Calculated properties

tetragonal tungsten bronze Nb$_{4}$TiBa$_{3}$O$_{15}$ was studied in HSE06, where its calculated electronic band gap equals 3.8 eV.
Pb$_{3}$CrLa$_{5}$ (P-62m) was studied in r²SCAN, where its E$_{form}$ equals -0.5 eV per atom.
Cu$_{9}$Mg$_{2}$Eu (P6$_{3}$/mmc) was studied in r²SCAN, where its maximum integrated spin magnetization within an atomic sphere equals 6.69 μ_B.
MoLiFr$_{2}$I$_{6}$ (Fm-3m) was studied in r2SCAN+U+rVV10, where its energy above the hull (EAH) equals 22 meV per atom, its mass density equals 5.52 g/cm^3 and its energy of formation including the spin-orbit interaction equals -1.158 eV per atom.
PdYAs (P6$_{3}$/mmc) was studied in r²SCAN, where its shortest Pd–As bond length equals 2.48 Å and its shortest Y–Pd bond length equals 3.11 Å.
Within r²SCAN, Fe$_{2}$Re$_{3}$ (P4$_{1}$32) is found to have a Re 5d electron count per atom (filled states) of 6.0, a mean energy of the filled rhenium 5d states measured from the Fermi level of -3.45 eV, a Fe 3d electron count per atom (filled states) of 6.7 and a mean energy of the filled iron 3d states measured from the Fermi level of -2.77 eV.
Within r²SCAN, the Mössbauer hyperfine parameters of 119Sn in SnRh$_{2}$ (Pnma) is found to have a Sn IS vs. CaSnO$_{3}$ or SnO$_{2}$ of 1.38 mm/s, a quadrupole splitting (QS) at the Sn site of -0.84 mm/s, a principal EFG component V$_{zz}$ at the Sn site of 10.1 ×10²¹ V/m² and an asymmetry parameter of the electric field gradient at Sn of 0.13.
Sb$_{3}$AsTe$_{3}$ (R-3m) was studied in r2SCAN+rVV10, where its ⟨q$_{Bader}$⟩(Sb) equals 0.50 e, its ⟨q$_{Bader}$⟩(As) equals -0.31 e and its ⟨q$_{Bader}$⟩(Te) equals -0.39 e.
AmBi$_{2}$O$_{4}$I (P4/mmm) was studied in r²SCAN, where its volume per atom equals 19 Å3/atom.
Within r2SCAN+rVV10, wurtzite MgTe is found to have an elastic stiffness C11 of 56.7 GPa, an elastic stiffness C12 of 32.0 GPa, an elastic stiffness C13 of 26.6 GPa, an elastic stiffness C33 of 62.5 GPa and an elastic stiffness C44 of 11.0 GPa.
Within r²SCAN, SnMg$_{23}$Y$_{6}$ (Fm-3m) is found to have a spectral reflectance R(λ) at 450 nm of 67 %, a spectral reflectance R(λ) at 550 nm of 66 %, a spectral reflectance R(λ) at 633 nm of 62 % and a spectral reflectance R(λ) at 650 nm of 61 %.
Within r²SCAN, PaPdP2 (I4/mmm) is found to have a volume per atom of 18 Å3/atom.
Within r2SCAN+rVV10, Cs2PtSe2 (Immm) is found to have an E$_{form}$ of -1.1 eV per atom.
LiSrTa$_{2}$O$_{7}$H (Ama2) was studied in r²SCAN, where its principal EFG component V$_{zz}$ at the Li site equals 0.169 ×10²¹ V/m², its asymmetry parameter of the electric field gradient at Li equals 0.40, its modulus of the lithium nuclear quadrupole coupling e²Qq/h equals 0.163 MHz, its max. NQR freq. (Li) equals 0.084 MHz, its principal EFG component V$_{zz}$ at the Sr site equals -1.88 ×10²¹ V/m² and its asymmetry parameter of the electric field gradient at Sr equals 0.40.
NaNb$_{2}$O$_{8}$P (P2$_{1}$2$_{1}$2$_{1}$) was studied in r²SCAN, where its r²SCAN energy gap without spin-orbit interaction equals 2.96 eV.
In$_{3}$SbO$_{7}$ (Cmcm) was studied in r²SCAN, where its K/G equals 2.42, its longitudinal sound velocity v$_{L}$ equals 6.26 km s⁻¹, its shear wave velocity equals 3.23 km s⁻¹, its average speed of sound equals 3.62 km s⁻¹, its Debye temperature T$_{D}$ equals 468 K and its glass limit of κ$_{lat}$ equals 1.3 W m⁻¹ K⁻¹.
pyrite-type PtSb$_{2}$ was studied in r²SCAN, where its absorptance averaged over the solar spectrum in the opaque limit equals 45 %, its luminous transmittance of a 10 nm thick film equals 11 % and its mean interband ε″ (800–2500 nm) equals 14.
Within r²SCAN, Pd$_{3}$Sc$_{2}$Ge$_{2}$ (C2/m) is found to have a C$_{abs}$/V of a small sphere in water (400–700 nm) of 14 μm²/μm³ and a C$_{abs}$/V of a small sphere in water (700–1350 nm) of 4.9 μm²/μm³.
Within r2SCAN+U, CoMgCuF$_{6}$ (C2/c) is found to have a calculated minimum direct band gap of 1.02 eV.
C$_{10}$H$_{16}$ClNO$_{4}$ (P2$_{1}$/m) was studied in r2SCAN+rVV10, where its E$_{form}$ equals -0.2 eV per atom.
AuSn2Te (R-3m) was studied in r2SCAN+rVV10, where its electronic density of states at the Fermi level N(E$_{F}$) equals 0.42 per eV per atom.
GaIrZr$_{4}$ (P4/mcc) was studied in r²SCAN, where its product of resistivity and electron mean free path along the least favourable axis equals 21.2 ×10⁻¹⁶ Ω m².
Within r²SCAN, Hf3NiGe3 (C2/m) is found to have a product of resistivity and electron mean free path along the least favourable axis of 29.7 ×10⁻¹⁶ Ω m².
Ca (R-3m) was studied in r²SCAN, where its ⟨V$_{Bader}$⟩(Ca) equals 37.5 Å³.